DFT results

Formula; Space group; System; Functional; Result
trigonal Al₅Ta₄O₉; P3̄, #147; no spin; r2SCAN meta-GGA; E_f -2.5 eV atom⁻¹
triclinic ZnGe₂(NH₃)₂(CH₃)₂SeS₃; P1, #1; -; HSE06 hybrid DFT; net magnetization 0.0 μ_B/atom
monoclinic K₅Ti₆Te₁₂; C2/m, #12; (101) facet; r²SCAN+rVV10; surface energy γ 0.3 J/m^2
triclinic TiW₂O₇; P1̄, #2; -; HSE06+D3; E_f -2.2 eV atom⁻¹